Calculated properties

Q: What does r2SCAN give for the (110) MnPdAl2 surface (P4/mmm, #123) (d_slab = 8.0 Å)?
A: The work function Φ is 4.77 eV.

Task: estimate the BEEF-vdW result for a neutral P vacancy (site 4 of 5) in a sheet of AsP5 (30-atom cell) (remark: doubtful).
Answer: CBM depth below vacuum 4.96 eV

Task: estimate the r2SCAN+SOC result for the (111) Ti3Te surface (Pm-3m, #221) (d_slab = 7.1 Å).
Answer: DOS within ~0.2 eV of E_F 1.454 states/eV per atom

Task: estimate the OFR2 result for TmH3 (P63/mmc) (remark: doubtful: it includes the strain energy of another functional's geometry).
Answer: heat of formation -0.56 eV/atom

Q: What does HSE12+SOC give for a neutral C vacancy (V_C) (site 3 of 4) in Ta6MoC7 (C2/m, #12) (42-atom supercell)?
A: The DOS within ~0.4 eV of E_F is 0.243 states/eV per atom.

Q: What does BLYP give for a (100) slab of MgHfBi (~11 Å thick ({110} of the parent tetragonal lattice), outermost Mg replaced by Hg)?
A: The DOS within ~0.2 eV of E_F is 0.397 states/eV per atom.

Q: What does BEEF-vdW give for In substituting for Ti (In_Ti) in L12 TiAl3 (Pm-3m, #221) (1 in every 8 substituted)?
A: The DOS within ~0.4 eV of E_F is 0.552 states/eV per atom.

Q: What does AM05 give for Zr substituting for In (site 1 of 2) in CdIn2SeTe3 (P1) (1 in 10) (remark: doubtful: the moment doesn't fit the electron count, so bands are partly filled on this k-mesh)?
A: The total magnetic moment per cell is 0.749 μB and the maximum site-projected spin moment is 0.341 μB.

Task: estimate the LDA result for Ga substituting for Hg (Ga_Hg) in MnHgTe2 (R-3m, #166) (1 in every 7 substituted) (remark: doubtful: it includes the strain energy of another functional's geometry).
Answer: ΔE_sub 0.03 eV

Task: estimate the HSE12 result for the (001) rock-salt YSb surface (Fm-3m, #225) (d_slab = 9.2 Å).
Answer: work function Φ 3.97 eV

Q: What does HSE06 give for the (100) surface of Al3P2Sb (Imm2) (12.1 Å film)?
A: The CBM depth below vacuum is 4.19 eV.

Q: What does HSE06 give for a neutral N interstitial in Th3N4 (R-3m) (28-atom cell, N-rich) (remark: doubtful: it includes the strain energy of another functional's geometry)?
A: The energy of formation is 2.37 eV.

Q: What does HSEsol+SOC give for the (110) surface of Zr2Pt2GaBi (I-42d) (6.7 Å film)?
A: The work function Φ is 4.05 eV.

Q: What does PET-MAD-S 1.6 (machine-learned potential) give for a neutral Sn vacancy in SnGe11 (R3) (48-atom cell, Sn-rich)?
A: The energy of formation is 2.43 eV.

Task: estimate the r2SCAN result for Ga4Al2As5Sb (P1, #1).
Answer: unit-cell edge length a 4.055 angstrom, b lattice parameter 6.683 angstrom and unit-cell parameter c 10.72 angstrom

Task: estimate the HSE06 result for Ba2Ga7Sn (P-4m2, #115) (remark: doubtful).
Answer: DOS within ~0.4 eV of E_F 0.256 states/eV per atom

Q: What does HSE06 give for a neutral Ge vacancy (V_Ge) (next to 4 Ge, 2 Ta and 2 Ti) in TiTaCu2Ge4 (P4mm, #99) (32-atom supercell, referenced to the pure elements) (remark: doubtful: it includes the strain energy of another functional's geometry)?
A: The energy of formation is 1.32 eV.

Q: What does PBEsol give for Ga substituting for In in Zr5InPb3 (P63/mcm) (1 in 4)?
A: The ΔE_sub is -0.95 eV.

Task: estimate the PBEsol result for Cs2LiAgBr4 (P4mm, #99).
Answer: effective mass of electrons 0.31 m_0

Q: What does r2SCAN give for In substituting for Al (In_Al) (site 1 of 6) in RhCu3Al6 (P3m1, #156) (1 in every 18 substituted)?
A: The unit-cell edge length a is 4.153 angstrom, the unit-cell parameter c is 10.05 angstrom, the avg. dopant–NN distance (11 neighbors) is 2.851 angstrom and the change in cell volume per atom is 1.532 %.

Q: What does PET-MAD-S 1.6 (machine-learned potential) give for Rb2TlCl5 (I4mm)?
A: The volume is 33.9 Å^3/atom.

Task: estimate the r2SCAN result for In substituting for Mg (In_Mg) in CaMgLaAg (P4mm, #99) (1 in every 8 substituted).
Answer: unit-cell edge length a 3.806 angstrom, unit-cell parameter c 7.901 angstrom, avg. dopant–NN distance (14 neighbors) 3.604 angstrom and change in cell volume per atom -0.525 %

Task: estimate the MS-PBEl result for neutral interstitial Pd (Pd_i) in half-Heusler YbPdBi (24-atom supercell) (remark: doubtful).
Answer: DOS within ~0.4 eV of E_F 0.606 states/eV per atom

Task: estimate the r2SCAN result for a neutral Te-on-Hg antisite (Te_Hg) (next to 2 S and 2 Te) in Hg2Zn2STe3 (Cm, #8) (32-atom supercell, referenced to the pure elements).
Answer: energy of formation 1.64 eV